Q: What does r2SCAN give for interstitial Ca in amorphous Si3N4 (charge state 0, ground-state site in each structural model, averaged over models) (remark: not checked against measurements; a learned potential made the glass; the guest binds to a flaw of the glass in some cells)?
A: The solution energy relative to bulk Ca is -2.04 eV and the solution energy relative to an isolated Ca atom is -4.15 eV.

Task: estimate the HSE06-D3(BJ)//r2SCAN+rVV10 result for the reaction O-H* + MoCl5 → O-MoCl4* + HCl at a full inhibitor layer of 3-hexyne (bound by hexyne + H* → C6H11*; 2.7 per nm²), less one molecule per cell, on a-TiO2 (4.1 OH/nm²) (in-plane cell area 1.46 nm²) (remark: not checked against measurements; one patch of a glass that a learned potential made).
Answer: E(adsorbed products) − E(separated reactants) -1.09 eV